Task: estimate the LAK on r2SCAN geometries result for an O atom (bonded to 2 Ga and 1 Zn; 3.13 Å from the defect) at an O vacancy (charge +2; the missing O was bonded to 2 Ga and 2 Zn; nearest metals Ga at 2.1 Å, Zn at 2.2 Å, Ga at 2.4 Å, Ga at 3.5 Å and Zn at 3.5 Å) in a-GaZnO (Ga:Zn = 2:1) (remark: such values missed their lab check; a learned potential made the glass; includes a lasting rearrangement of the glass).
Answer: NQCC C_Q for ¹⁷O 5.48 MHz

Task: estimate the LAK on r2SCAN geometries result for an O atom (bonded to 3 In and 1 Ga; 3.28 Å from the defect) at an O vacancy (charge 0; the missing O was bonded to 1 In and 2 Ga; nearest metals Ga at 1.5 Å, In at 1.9 Å, Ga at 2.4 Å, In at 3.2 Å and Ga at 3.6 Å) in a-InGaO (In:Ga = 1:2) (remark: such values missed their lab check; a learned potential made the glass).
Answer: NQCC C_Q for ¹⁷O 2.72 MHz

Q: What does r²SCAN give for an O atom (bonded to 3 Ga; 3.49 Å from the defect) at interstitial H (charge -1; as H on metal; nearest metals Ga at 1.6 Å, Ga at 2.3 Å, Ga at 3.0 Å, Ga at 3.1 Å and Ga at 3.2 Å) in amorphous Ga2O3 (remark: such values missed their lab check; a learned potential made the glass; usually not the lowest form at this charge)?
A: The NQCC C_Q for ¹⁷O is 2.30 MHz and the quadrupolar asymmetry is 0.32.

Task: estimate the LAK on r2SCAN geometries result for an O atom (bonded to 1 Ga and 2 Zn; to 1 Ga and 3 Zn without the defect; 3.38 Å from the defect) at interstitial H (charge +1; as a hydroxyl; nearest metals Zn at 2.5 Å, Zn at 2.5 Å, Ga at 2.7 Å, Zn at 2.9 Å and Zn at 3.3 Å) in a-GaZnO (Ga:Zn = 1:5) (remark: such values missed their lab check; a learned potential made the glass).
Answer: NQCC C_Q for ¹⁷O 4.40 MHz

Q: What does LAK on r2SCAN geometries give for an O atom (bonded to 4 Zn at 1.93 to 2.03 Å) in a-InZnO (In:Zn = 1:2) (pristine structure from quench run 6) (remark: such values missed their lab check; a learned potential made the glass; the sign means little, as η is near 1)?
A: The NQCC C_Q for ¹⁷O is 1.71 MHz.

Q: What does LAK on r2SCAN geometries give for an O atom (bonded to 1 In and 3 Ga; 2.82 Å from the defect) at an O vacancy holding one H (charge +1; as H on metal; the missing O was bonded to 3 Ga; nearest metals Ga at 2.0 Å, Ga at 2.1 Å, Ga at 2.2 Å, In at 3.5 Å and In at 3.7 Å) in a-InGaO (In:Ga = 1:5) (remark: such values missed their lab check; a learned potential made the glass; the sign means little, as η is near 1)?
A: The NQCC C_Q for ¹⁷O is -2.57 MHz.

Q: What does LAK on r2SCAN geometries give for an O atom (bonded to 2 Ga and 1 Zn; 2.67 Å from the defect) at interstitial H (charge -1; as H on metal; nearest metals Ga at 1.6 Å, Zn at 1.8 Å, Ga at 2.8 Å, Ga at 2.9 Å and In at 3.1 Å) in amorphous In-Ga-Zn-O (In:Ga:Zn = 1:4:1) (remark: such values missed their lab check; a learned potential made the glass; usually not the lowest form at this charge; includes a lasting rearrangement of the glass)?
A: The NQCC C_Q for ¹⁷O is 6.00 MHz.

Q: What does HSE06 on r2SCAN geometries give for an O atom (bonded to 1 In and 2 Ga; 2.46 Å from the defect) at an O vacancy with one H 3.6 Å away (charge -1; as H on metal; the missing O was bonded to 2 In and 1 Ga; the metals nearest to the vacant site are Zn at 1.5 Å, In at 1.9 Å, Zn at 2.1 Å, Zn at 2.6 Å and Ga at 3.0 Å) in InGaZnO4 (amorphous, quench rate = 270 K/ps) (remark: such values missed their lab check; a learned potential made the glass; metals trap two of the electrons, and in HSE06 such forms are almost never as stable as charge +1; includes a lasting rearrangement of the glass)?
A: The NQCC C_Q for ¹⁷O is 4.83 MHz.

Q: What does LAK on r2SCAN geometries give for an O atom (bonded to 4 Zn; 3.84 Å from the defect) at interstitial H (charge -1; as a hydroxyl; nearest metals Zn at 2.5 Å, Zn at 2.5 Å, Zn at 2.6 Å, Zn at 2.7 Å and In at 2.9 Å) in a-InZnO (In:Zn = 1:5) (remark: such values missed their lab check; a learned potential made the glass; it may ionize in a larger cell; metals trap two of the electrons, and in HSE06 such forms are almost never as stable as charge +1; includes a lasting rearrangement of the glass)?
A: The NQCC C_Q for ¹⁷O is 2.81 MHz.

Q: What does r2SCAN with semicore states give for an O atom (bonded to 3 In at 2.03 to 2.18 Å) in a-In2O3 (pristine structure from quench run 5) (remark: such values missed their lab check; a learned potential made the glass)?
A: The NQCC C_Q for ¹⁷O is 4.37 MHz.

Task: estimate the HSE06 on r2SCAN geometries result for an O atom (bonded to 2 Ga and 1 Zn; 3.41 Å from the defect) at an O vacancy (charge 0; the missing O was bonded to 2 Ga and 1 Zn; nearest metals Ga at 1.6 Å, Zn at 1.7 Å, Ga at 2.8 Å, Zn at 3.0 Å and Ga at 3.2 Å) in amorphous Ga-Zn oxide (Ga:Zn = 1:1) (remark: such values missed their lab check; a learned potential made the glass).
Answer: NQCC C_Q for ¹⁷O 4.44 MHz

Q: What does r²SCAN give for an O atom (bonded to 2 In, 1 Ga and 1 Zn; 3.04 Å from the defect) at an O vacancy (charge 0; the missing O was bonded to 1 In, 1 Ga and 1 Zn; nearest metals Ga at 1.7 Å, Zn at 1.9 Å, In at 2.4 Å, Zn at 3.0 Å and Zn at 3.5 Å) in amorphous In-Ga-Zn-O (In:Ga:Zn = 4:2:3) (remark: such values missed their lab check; a learned potential made the glass)?
A: The NQCC C_Q for ¹⁷O is 2.77 MHz and the quadrupolar asymmetry is 0.72.